DFT results

formula  space group  system  theory  remark  result
PdNiAuIn  Pmmm, orthorhombic  neutral nickel on the indium site (Ni_In), cell size N_atoms = 32  DFT-r2SCAN  -  mean outward shift of the defect site's first shell of neighbours -0.069 Å; largest shift of a host atom 0.086 Å
Hf2ZrSnO8  P-42m, tetragonal  -  DFT-HSE06  doubtful  hole mass (harmonic mean over directions) 1.832 m_e
LaRuSi2  P21/m, monoclinic  -  DFT-HSE06  -  theoretical band gap 0.00 eV
La2YScO6  R3, rhombohedral  titanium dopant on a lanthanum site (Ti_La) (site 2 of 2), 1 of 6 replaced  optPBE-vdW  doubtful: it includes the strain energy of another functional's geometry  substitution energy 1.51 eV
CoIn2  Fddd, orthorhombic  (100) facet, slab thickness = 6.4 Å  HISS  doubtful  density of states within about 0.2 eV of the Fermi level 0.317 states/eV per atom; spin polarisation near the Fermi level 4.81 %
Mg2AuAg  Fm-3m, cubic  (110) facet, slab thickness = 13.8 Å  SevenNet-l3i5 (machine-learned potential)  -  surface energy 0.66 J/m2
Mo3Cu4Al4  Cm, monoclinic  neutral aluminum vacancy (V_Al) (site 1 of 4), 33-atom simulation cell, with respect to the elemental phases  DFT-r2SCAN  -  formation energy 2.57 eV
CoAsS  Pca21  (010) surface, 5.5 Å film  PBEsol+U  -  electron affinity 4.61 eV